First-principles data

PBEsol on rescaled r2SCAN geometries predicts that nitrogen at an interstitial site in CuAl2 (copper dialuminide) (I4/mcm, #140) (ground-state site, N–Al coordination number 4, nitrogen uptake from NH3 with H2 evolution) (remark: not checked against measurements) has a solution energy E_sol excluding zero-point energy of -0.06 eV and an energy of dissolution (r2SCAN ZPVE included) of -0.46 eV.